Computed values

[RPBE//r2SCAN+rVV10] bare W(110), inhibitor layer of butylphosphonic acid (bound by BuPO3H2 → PC4H10O3* + ½ H2), 1.48 nm² cell (remark: r2SCAN+rVV10 missed its lab check on layers' densities and losses): coverage-dependent reaction energy per added molecule (0 to 0.7 molecules per nm²) = -1.16 eV, coverage-dependent reaction energy per added molecule (0.7 to 1.3 molecules per nm²) = -1.11 eV, coverage-dependent reaction energy per added molecule (1.3 to 2 molecules per nm²) = -0.86 eV, coverage-dependent reaction energy per added molecule (2 to 2.7 molecules per nm²) = -0.66 eV, coverage-dependent reaction energy per added molecule (2.7 to 3.4 molecules per nm²) = -0.61 eV, coverage-dependent reaction energy per added molecule (3.4 to 4 molecules per nm²) = -1.34 eV
[r2SCAN ΔSCF] amorphous In-Ga-Zn oxide (In:Ga:Zn = 1:2:1), In atom (neighbours O at 2.02, 2.05, 2.23, 2.29, 2.33 and 2.60 Å; nearest metal Ga at 3.24 Å; 2.66 Å from the defect) at interstitial H (charge +1; as a hydroxyl; nearest metals Ga at 2.5 Å, In at 2.7 Å, Zn at 2.7 Å, In at 2.9 Å and Ga at 2.9 Å) (remark: not checked against measurements; a learned potential made the glass; without the cell's charged background, about 0.2 eV higher per unit of positive charge): In 3d core-level binding energy shift relative to the In average in the defect-free film = 0.32 eV
[HSE06-D3(BJ)//r2SCAN+rVV10] otherwise hydrogen-covered silicon (001)-(2×1) surface with SB steps in the rebonded configuration, reaction GeH3C4H9(g) → GeH2C4H9* + H* (dissociative adsorption) at two neighbouring rebonded atoms at a step's foot (bare Si and bare Si), lateral cell area of 4.73 nm² (remark: r2SCAN+rVV10 missed its lab check on barriers; the saddle may be that of another motion): activation barrier from the adsorbed state = 0.19 eV, ETS − E(separated reactants) = -0.59 eV, reverse activation barrier Ea(rev) = 2.42 eV, overall energy barrier (largest rise from any state to a later one) = 0.19 eV
[transition-state theory on r2SCAN+rVV10] a-HfO2 (6.7 OH/nm²), reaction HfCp2Me2 → Hf(C5H5)2Me* + Me* (HfCp2Me2 = bis(cyclopentadienyl)dimethylhafnium), cell footprint 1.19 nm², gas pressure set to 10 Pa (remark: this method missed its lab check on sticking probabilities; a lower path may exist; one patch of a glass that a learned potential made; with estimated vibrations): log10 A (s⁻¹), reaction from the adsorbed state, 250 °C = 11.3, decadic logarithm of the rate coefficient in s⁻¹ for reaction out of the adsorbed state at 250 °C = -0.9
[HSE06 on r2SCAN geometries] InGaZnO4 (amorphous), O atom (bonded to 3 In and 1 Zn; 3.37 Å from the defect) at an O vacancy (charge +2; the missing O was bonded to 3 In and 1 Ga; nearest metals Ga at 2.1 Å, In at 2.3 Å, In at 2.4 Å, In at 2.5 Å and Zn at 3.1 Å) (remark: such values missed their lab check; a learned potential made the glass; includes a lasting rearrangement of the glass): nuclear quadrupole coupling constant C_Q of ¹⁷O = -3.80 MHz
[DFT (r2SCAN)] aluminum interstitial in amorphous TiN, initially placed in the largest voids and relaxed, averaged over sites (remark: a learned potential made the glass): Bader charge of Al at the transition state of the easiest hop = 2.03 e, atomic volume of Al from Bader analysis, saddle point of the easiest hop = 5.9 Å3, local magnetic moment of Al at the transition state of the lowest-barrier jump = 0.0 μB, shortest interatomic distance to Al at the saddle point of the minimum-barrier jump = 1.86 Å
[harmonic transition-state theory on optB88-vdW//rev-vdW-DF2] the reaction Ru(CH3NC(CH3)NCH2)* → Ru* + CH3NC(CH3)NCH2* on Ru(10-11) (remark: the same calculation in rev-vdW-DF2 missed its lab check on barriers; an earlier saddle may be higher): log10 of the forward rate constant in s⁻¹ at 200 °C = 7.4, log10 of the forward rate constant in s⁻¹ at 300 °C = 8.3, log10 of the forward rate constant in s⁻¹ at 400 °C = 8.9, log10 kb (s⁻¹ per site, unit coverages) at 300 °C = 5.0
[DFT (r2SCAN)] amorphous In-Ga-Zn oxide (In:Ga:Zn = 5:1:3), O atom (bonded to 2 In, 1 Ga and 1 Zn; 3.52 Å from the defect) at interstitial H (charge +1; as a hydroxyl; nearest metals Zn at 2.4 Å, In at 2.7 Å, Ga at 2.8 Å, In at 2.8 Å and Zn at 3.0 Å) (remark: not checked against measurements; a learned potential made the glass; without the cell's charged background, about 0.2 eV higher per unit of positive charge; with the core hole its sign may differ): initial-state contribution to the O 1s binding energy shift from the average over O atoms in the defect-free film = 0.25 eV, change in the atom's initial-state O 1s binding energy on introducing the defect = 0.37 eV
[scalar-relativistic r2SCAN] isolated neutral Cs–Pb atom pair, positive sign corresponds to δ+ on Pb, lowest electronic state obtained: dipole moment at a separation of 0.9 Å = 0.54 D, dipole moment at a separation of 1 Å = -1.43 D, dipole moment at a separation of 1.1 Å = -2.78 D, dipole moment at a separation of 1.2 Å = -3.78 D, dipole moment at a separation of 1.3 Å = -4.55 D, dipole moment at a separation of 1.4 Å = -5.11 D
[ωB97M-V//ωB97X-D3(BJ)] the gas-phase dissociation Sn(tBu)(NMe2) → Sn(NMe2) + tBu (remark: not checked against measurements): bond dissociation energy (BDE) at 0 K = 1.91 eV
[r2SCAN + transition-state theory with a kT/h prefactor] dangling bond of N3≡Ga• type near the SiO2 interface with both polar faces of GaN, 0.7 Å into the GaN from interface 1, the Ga face, (0001), of GaN against SiO2, total charge 0, reaction: Ga• + H2 → Ga-H + H (remark: one path at one site in one model; the released atom ends up bonded, not free; not checked against measurements): base-10 logarithm of the reverse rate constant (s⁻¹) including zero-point energy at 125 °C = 6.6, base-10 logarithm of the reverse rate constant (s⁻¹) including zero-point energy at 400 °C = 9.4
[RPBE//r2SCAN+rVV10] CaF2(111), reaction Ca* + 2 F* + 2 CH4(g) → Ca vacancy + Ca(CH3)2(g) + 2 HF(g) at a top Ca atom (originally bonded to 7 F), 1.52 nm² cell (remark: r2SCAN+rVV10 missed its lab check on which materials etch): overall reaction energy per atom removed = 10.13 eV
[rev-vdW-DF2] reaction SiH2Cl2* → SiHCl2* + H* on Ni/Si-terminated NiSi(111) precovered with 1.9 acac per nm², 1.54 nm² cell, acac: acetylacetonate (remark: not checked against measurements): reaction energy at infinite separation of the adsorbed species = -1.00 eV
[harmonic transition-state theory on RPBE//rev-vdW-DF2] AlBrI2(ads) → AlBrI(ads) + I(ads) on Al-terminated γ-TiAl(110) (remark: the saddle is mainly another motion than the bond's breaking): log10 of the forward rate constant in s⁻¹ at 200 °C = 11.9, log10 of the forward rate constant in s⁻¹ at 300 °C = 12.0, log10 of the forward rate constant in s⁻¹ at 400 °C = 12.0, log10 kb (s⁻¹ per site, unit coverages) at 300 °C = 10.8, log₁₀ of the surface reaction probability per collision from the gas phase at 300 °C = 0.0
[HSE06 on r2SCAN geometries] In2O3 (amorphous), In atom (bonded to 6 O; 3.90 Å from the defect) at interstitial H (charge -1; as H on metal; nearest metals In at 1.9 Å, In at 1.9 Å, In at 2.6 Å, In at 2.6 Å and In at 3.8 Å) (remark: such values missed their lab check, which had only other elements; a learned potential made the glass; usually not the lowest form at this charge): indium-115 quadrupolar coupling C_Q = 202 MHz
[DD-r2SCAN] β-Ga2O3 (C2/m), interstitial N, net spin 1 μB at charge 0 and 0 μB at charge -1, in a metastable form at charge -1: (0/−) level relative to the valence band maximum = 4.57 eV, (0/−) level's depth below the conduction band minimum = 0.97 eV